First-principles data

compound; symmetry; case; method; remark; formation enthalpy [eV per atom]
Ba1 Ge2 Pt1 Zn1; No. 119; -; r2SCAN+SOC; -; -0.58
HfNbN2; P-6m2; 1 + 1 superlattice; HSE06; doubtful: it includes the strain energy of another functional's geometry; -1.45
La5YSc2O12; P1; -; MACE-MPA-0 (machine-learned potential); -; -3.64
Ga1 Ge2 P1; No. 122; -; N12; -; -0.04
Ge4 Mo1 Ti1; No. 22; -; TM; -; -0.43
P4 Pb3; No. 215; -; LDA; doubtful: it includes the strain energy of another functional's geometry; 0.39
Ba1 Ca5 Mg3 Sr3; No. 35; -; PBEsol; -; -0.02
Cu1 Ga2 Pt1 Ti2; No. 187; -; SevenNet-l3i5 (machine-learned potential); -; -0.59
Ru1 Y2 Zn2; No. 139; -; BEEF-vdW; -; -0.34
BeHg2STe2; P3m1; -; LDA; -; -0.14
KIBr2; R-3m; -; r2SCAN; -; -1.17
Ga1 Hg1 I4; No. 2; -; PBEsol+D3(BJ); doubtful: it includes the strain energy of another functional's geometry; -0.75